Calculated properties

2H-MoSe2, iron-on-molybdenum substitution (FeMo) by DD-RSH-CAM (remark: unreliable, as a larger cell changes the relaxation energy greatly; this method missed its lab check on levels) => Franck–Condon shift for electron capture at charge 0 0.03 eV
WF6 on clean TaC(100), adsorbed without dissociation, 0.78/nm² by r2SCAN+rVV10 (remark: this method missed its lab check) => adsorption energy, defined as E(adsorbate/surface) − E(surface) − E(free adsorbate) -3.66 eV
Tl-doped Si3Ge (P-4m2, 1.04% of Si sites substituted, 3.8×10²⁰ cm⁻³), ordered alloy host, neutral dopants in a periodic supercell, site with 2 Si and 2 Ge neighbors, lattice fixed at undoped r2SCAN values, C2v site, without spin-orbit coupling by TASK on r2SCAN geometries (remark: the same calculation in HSE06 missed its lab check; another form is close in energy, and other methods may prefer it) => calculated doping-induced band gap change between the host-like band edges -0.145 eV
fluorinated monoclinic HfO2(001) with 7.6 bridging fluorine atoms per nm², after adsorbing 1.9 HF molecules per nm², reaction HF(g) → HF(surface, split or whole), periodic surface cell, 1.05 nm² in area by r2SCAN+rVV10 (remark: not checked against measurements; the starting surface has a lower form) => avg. reaction energy, zero to current coverage -1.79 eV, mean ΔE_rxn from 0.9 nm⁻² up to this coverage -1.91 eV
the reactant complex of the gas-phase ligand exchange AlF3 + GeH4 → AlHF2 + GeH3F, singlet by r2SCAN-D4//ωB97X-D3(BJ) (remark: not checked against measurements) => H(298 K) − ΣH(free reactants, 298 K) -36.9 kJ mol⁻¹
atomic I adsorbed on Si-terminated CoSi2(111) precovered with 0.7 iPr-dad per nm², 1.49 nm² cell, iPr-dad: 1,4-diisopropyl-1,4-diazabutadiene by rev-vdW-DF2 (remark: this method missed its lab check on clean surfaces; the clean surface's cell may differ in width) => weakening of adsorption relative to the clean surface (positive if weaker) -0.08 eV
bare InN(11-20) surface, reaction Ga(C2H5)3(g) → Ga(C2H5)2* + C2H5* (dissociative adsorption; Ga(C2H5)2 goes to the N atom and C2H5 to the In atom) at two bonded surface atoms (bare In and bare N), slab model with a 1.40 nm² lateral cell by ωB97M-V//r2SCAN+rVV10 (remark: r2SCAN+rVV10 missed its lab check on barriers) => activation energy with respect to the adsorbed reactant 0.27 eV, transition-state energy relative to the separated reactants -2.20 eV, ΔE‡_rev 0.43 eV
cubic Ni (Fm-3m), Br trapped at a vacancy, FM by r2SCAN on rescaled RPBE geometries (remark: not checked against measurements; the small cell strains the interstitial, raising its energy; this functional tends to overestimate metals' moments) => log10 of the vacancy concentration per host atom required to trap 50% of the Br at 100 °C -76.3, log10 of the vacancy concentration per host atom required to trap 50% of the Br at 400 °C -42.6, log10 of the vacancy concentration per host atom required to trap 50% of the Br at 800 °C -26.9
low-density a-InGaZnO4 model with ρ = 4.75 g·cm⁻³, O atom (bonded to 3 In and 1 Ga; 3.82 Å from the defect) at interstitial H (charge +1; as a hydroxyl; nearest metals Ga at 2.4 Å, Zn at 2.6 Å, In at 2.7 Å, Ga at 3.2 Å and Zn at 3.3 Å) by LAK on r2SCAN geometries (remark: such values missed their lab check; a learned potential made the glass; includes a lasting rearrangement of the glass) => ¹⁷O quadrupolar coupling constant C_Q -3.32 MHz
CHCCHC* on Al/Cu-terminated θ-CuAl2(101) by rev-vdW-DF2 (remark: this method missed its lab check) => formation energy referenced to gas-phase CH4 and H2 6.42 eV
(2×2) phase of fcc-site O on Ir(111) at 1/4 ML coverage, Cl atom (bonded to Mo, and to Ir of the surface; Cl-Mo 2.64 Å, Cl-surface Ir 2.43 Å) of intact adsorbed MoOCl4, θ = 0.98 nm⁻² by r2SCAN on r2SCAN+rVV10 geometries (remark: at best metastable, as a reacted form is lower) => Bader atomic charge q(Cl) in the electronic ground state -0.45 e, Bader charge of Cl with the core hole (hole charge included) 0.02 e, increase in the adsorbate's Bader electron population with the core hole (an overestimate of the charge transfer) 0.68
Mn at the Ir(111)/TaN(0001) coincidence interface with N-terminated WC-type TaN, areal solute density 1/1.02 nm⁻², commensurate 16:13 surface cells, θ = 13.9°, ε(TaN) = 2.7%, 2.7% by r²SCAN (remark: not checked against measurements; an idealized interface, with no sites tried inside the TaN; the fracture surfaces are metastable) => solute free-surface segregation energy, TaN fracture surface vs bulk Ir substitutional site (negative if favourable) -0.49 eV
4H-SiC (P63mc), silicon-carbon pair (SiC–CSi), 4H polytype, charge +1, spin 1/2, on the hexagonal site of C and the quasi-cubic site of Si, about Cs symmetry, nucleus: Si with 1 C at 1.84 Å and 3 Si at 2.21 to 2.27 Å, part of the defect and with the most spin by PBEsol on HSE06 geometries => site spin magnetisation (Voronoi-cell integration) 0.223 electrons
cubic GaAl3P4 (P-43m), tantalum at an interstitial site (Ta_i), atomically ordered alloy by HSE06 (remark: a lower state may be missing; a charge may not be stable; this method missed its lab check) => lowest stable defect charge state -1 e
the gas-phase oxidative addition NbHCp2 + HCl → NbH2Cp2Cl by PBE0-D3(BJ) on a saddle from the learned potential OrbMol-v2 (remark: not checked against measurements; DFT didn't confirm this saddle) => triplet-path TS energy relative to the isolated reactants (electronic, no ZPE) 159.4 kJ mol⁻¹
In-Ga-Zn oxide (amorphous, 1:3:6 metal atomic ratio), metal atom (of those within 4 Å) whose 1s level changes most at interstitial H (charge +1) by HSE06 ΔSCF on r2SCAN geometries (remark: not checked against measurements; a learned potential made the glass; without the cell's charged background, about 0.2 eV higher per unit of positive charge; some sites aren't minima in HSE06; some sites include a lasting rearrangement of the glass) => mean Zn 2p core-level binding-energy shift over 22 Zn sites (relative to the Zn mean in the defect-free film) 0.33 eV, min. ΔBE(Zn 2p) (22 Zn sites, vs. mean Zn BE of the defect-free film) -0.35 eV, Zn 2p BE shift vs. the defect-free film's Zn mean (highest of 22 sites occupied by Zn) 1.22 eV, Zn 2p ⟨ΔEb⟩ over the 4 sites with bonds to 3 O (zero at the mean Zn binding energy of the film without defects) 0.72 eV, Zn 2p ⟨ΔEb⟩ over the 15 sites with bonds to 4 O (zero at the mean Zn binding energy of the film without defects) 0.29 eV, Zn 2p ⟨ΔEb⟩ over the 3 sites with bonds to 5 O (zero at the mean Zn binding energy of the film without defects) -0.03 eV
RuO2(110)-supported Sn_6 cluster (bare support), lowest-energy structure found, unreacted with the surface by RPBE (remark: the same calculation in r2SCAN+rVV10 missed its lab check; a larger cell may hold a lower, longer shape; the slab's magnetism may be an artefact; the flat form isn't level) => Eb/n relative to isolated adatoms (positive = attractive) -0.25 eV, detachment energy of one atom to an isolated adatom -0.36 eV, cluster binding energy per atom with respect to atoms in vacuum (> 0 if bound) 3.03 eV, reaction energy for dissociation into adsorbed fragments of 3 and 3 atoms 0.03 eV
amorphous In-Zn oxide (In:Zn = 1:1), Zn atom (bonded to 4 O; 3.51 Å from the defect) at an O vacancy with one H 2.2 Å away (charge -1; as H on metal; the missing O was bonded to 2 In and 1 Zn; the metals nearest to the vacant site are Zn at 1.7 Å, In at 1.7 Å, In at 1.9 Å, Zn at 3.1 Å and Zn at 3.5 Å) by r²SCAN (remark: not checked against measurements; a learned potential made the glass; it may ionize in a larger cell; metals trap two of the electrons, and in HSE06 such forms are almost never as stable as charge +1; without the cell's charged background, about 0.2 eV higher per unit of positive charge; with the core hole its sign may differ) => Zn 1s XPS binding energy shift (initial-state approximation) referenced to the mean of all Zn sites in the defect-free film 0.02 eV, initial-state chemical shift of the Zn 1s XPS binding energy from the same atom's defect-free value -0.04 eV
TiSi (Pnma), I migration by the interstitial mechanism, at rest I takes a site of Si and pushes that atom out, in the fastest direction, along [100], under 1 bar of I2, as if the solution stayed dilute and no compound formed by PBEsol + harmonic transition-state theory on rescaled r2SCAN geometries and vibrations (remark: not checked against measurements; the lowest interstitial has a host atom off its site, which may take a high barrier to reach; in the undisturbed crystal it would dissolve less, bind to vacancies much more strongly and perhaps move faster; the small cell strains the interstitial, raising its energy; the small cell strains the saddle, raising its energy; one saddle of the network is mostly a move of host atoms, with an assumed prefactor) => log₁₀[Φ/(atoms m⁻¹ s⁻¹)] at 100 °C -110.8, log₁₀[Φ/(atoms m⁻¹ s⁻¹)] at 400 °C -53.6, log₁₀[Φ/(atoms m⁻¹ s⁻¹)] at 800 °C -27.0
near-interface Si vacancy in Si3N4/Si(111), Si side of interface 1, depth 7.0 Å, site with 4 Si neighbors, EF = E_VBM of Si, Si reference by r²SCAN (remark: one site in one model; not checked against measurements) => E^f (q = +2) 4.35 eV, E^f (q = +1) 4.01 eV, E^f (q = 0) 3.81 eV, E^f (q = -1) 4.38 eV
TaSi2 (P6222), free-standing 0.37 nm thick (10-10) film, 5 atomic layers, both faces Si-terminated and cut 0.66 Å above the next Si layer, 300 K, current along [1-210] by PBEsol + non-self-consistent spin-orbit coupling on rescaled r2SCAN geometries (remark: not checked against measurements) => width-normalized ballistic conductance 3.05 G₀/nm, ballistic conductance per unit cross-sectional area 0.644 ×10¹⁵ S/m², ballistic conductance per unit area normalised by its bulk value 1.73, CRTA conductivity divided by the bulk value at identical τ 1.82
glassy Sc2O3, one Kr atom, at one cell's bottleneck, in a ring of 5 Sc and 5 O atoms, centred 1.16 Å from the nearest atom of the undisturbed glass, closest contact Kr to O 2.52 Å, at the transition state by r2SCAN+rVV10 (remark: a learned potential made the glass; bonds of the glass change; a lower path may be missing) => net Bader charge of the krypton atom -0.02 e, greatest distance moved by any atom of the glass 1.59 Å, ΔE_strain of the amorphous host 3.17 eV, residual strain energy after gas removal 0.08 eV
amorphous Si3N4 with 4.3 NH2 and 4.3 NH per nm², etch step (*N)2(*NH)SiF + HF(g) + NH3(g) → (*N)2SiF2 + *NH2 + NH3(g) (HF breaking the Si-N back bond (to *NH), with NH3 as the proton's relay), at the Si that starts bonded to F at 1.61, N at 1.70, N at 1.78 and N at 1.82 Å, whose 1.70 Å bond breaks, 1.16 nm² cell by HSE06-D3(BJ)//r2SCAN+rVV10 (remark: one patch of a glass that a learned potential made; one site of one small amorphous model; other bonds change too; the saddle covers only a later part of the step; the saddle may be that of another motion; the surface is metastable, as it has a lower form) => calculated E_gap (thin slab, incl. surface states, TS) 4.58 eV
amorphous InGaO_x (In/Ga = 3/1), O atom (bonded to 3 In at 2.00 to 2.13 Å), defect-free, melt-quenched sample 6 by HSE06 on r2SCAN geometries (remark: such values missed their lab check; a learned potential made the glass) => ¹⁷O quadrupolar coupling constant C_Q 5.26 MHz
gaseous In(CF3)2, name: bis(trifluoromethyl)indium by G0W0@ωB97X-D3(BJ)//ωB97X-D3(BJ) (remark: not checked against measurements) => binding energy of occupied level 13, counted from the highest, with levels of like energy grouped 25.9 eV, binding energy of occupied level 14, counted from the highest, with levels of like energy grouped 37.7 eV, binding energy of occupied level 15, counted from the highest, with levels of like energy grouped 40.2 eV
α-cristobalite SiO2(101) surface with 4.9 NH2 groups per nm², C atom (in C9H24HfN3; bonded to 3 H and N; one of 3 alike) of the adsorbed product of the step N-H* + Hf(NEtMe)4 → N-Hf(NEtMe)3* + HNEtMe, θ = 0.61 nm⁻² by PBEsol ΔSCF on r2SCAN+rVV10 geometries (remark: not checked against measurements; one of several forms of this termination; the surface is metastable, as it has a lower form; the product may have lower forms) => carbon 1s core-electron binding-energy shift relative to C bonded to 3 H and N in gaseous Hf(NEtMe)4, averaged over 4 such atoms -1.02 eV
a single B adatom on bare tetragonal W2N(001), of the β-Mo2N type by rev-vdW-DF2 (remark: the adatom is metastable, as it's lower once it enters or rearranges the surface; the surface is metastable, as it has a lower form) => shortest adatom–W bond length at the global-minimum site 2.17 Å, height h at the preferred adsorption site, above the top atom of the clean surface 0.44 Å, QTAIM (Bader) charge at the minimum-energy site -0.84 e, absolute value of the Hirshfeld-projected spin moment on the adatom, most stable site 0.00 μ_B
In3AlAs4 (P-43m), Rh on In's site, an ordered alloy by DD-RSH-CAM => lowest stable defect charge state -1 e
HfZrO4 (Pc), hydrogen-aluminum pair (H_i–Al_Hf), polar orthorhombic phase, Hf and Zr in alternate (001) planes, charge -1, spin 1/2, about C1 symmetry, nucleus: Zr with 7 O at 2.07 to 2.25 Å, 3.54 Å from the atom with the most spin by r2SCAN on HSE06 geometries (remark: this charge is never the stable one) => site spin magnetisation (Voronoi-cell integration) 0.032 electrons
amorphous InGaO_x (In/Ga = 1/2), In atom (with a share of the trapped electrons; neighbours O at 2.14, 2.23, 2.25 and 2.30 Å; nearest metal Ga at 2.77 Å; 2.23 Å from the defect) at an O vacancy holding one H (charge -1; as H on metal; the missing O was bonded to 3 Ga; nearest metals Ga at 1.6 Å, In at 2.2 Å, Ga at 2.3 Å, Ga at 2.9 Å and Ga at 3.4 Å) by r2SCAN ΔSCF (remark: not checked against measurements; a learned potential made the glass; metals trap two of the electrons, and in HSE06 such forms are almost never as stable as charge +1; without the cell's charged background, about 0.2 eV higher per unit of positive charge) => In 3d XPS binding energy shift vs. the mean over In atoms in the defect-free film -0.50 eV
the intermediate in the aqueous cleavage of the Si-C bond of Si(OH)2F-CH2SiH3 (a cluster model of SiC or SiCO) by H3PO4, 3 further explicit waters, etchant at 1 mol/L, associative path; at this point: adduct by ωB97M-V/SMD//B3LYP-D4 => Wiberg bond index (WBI) for the Si-C bond to the departing group 0.76, IAO atomic charge at the Si centre 1.83 e, IAO atomic charge on the departing C atom -1.12 e
θ-Al2O3, vacancy-nitrogen pair (VO–NO), charge 0, spin 1/2, on the O site with 3 Al at a mean 1.83 Å and the O site with 4 Al at a mean 1.93 Å, about Cs symmetry, nucleus: O with 3 Al at 1.76 to 1.88 Å, 3.19 Å from the atom with the most spin, mean of 2 alike by PBEsol on HSE06 geometries (remark: this charge is never the stable one) => ¹⁷O A_iso -12.8 MHz, anisotropic ¹⁷O hyperfine coupling constant b (A∥ = a + 2b) -2.44 MHz, CQ(¹⁷O) 2.57 MHz, site spin magnetisation (Voronoi-cell integration) 0.030 electrons